{"compound": "BaCa2MgPt", "space_group": "P4/mmm", "method": "DFT (r2SCAN)", "L*": 76, "CIELAB a*": 2, "CIELAB b* (+ yellow, − blue)": 6, "C* (CIELAB color)": 6}
{"compound": "monoclinic Sc2CoSi3", "space_group": "Cm", "method": "DFT (r2SCAN)", "Fermi-level DOS projected onto Sc 3d orbitals (per eV per Sc atom)": 0.74, "Fermi-level DOS projected onto Co 3d orbitals (per eV per Co atom)": 0.79, "Fermi-level DOS projected onto Si 3p orbitals (per eV per Si atom)": 0.22}